Calculated properties

Formula  Symmetry  Method  Result
C9H13ClN2O2  P-1  r2SCAN+rVV10  field gradient Vzz (Cl) -1.74 ×10²¹ V/m²; field gradient's asymmetry (Cl) 0.69; quadrupole coupling size (Cl) 3.43 MHz; highest NQR line (Cl) 1.85 MHz
BaRh2In3  Cmcm  DFT-r2SCAN  electrons per atom (filled shells, In 5p) 2.2; band centre from the Fermi level (filled shells, In 5p) -2.81 eV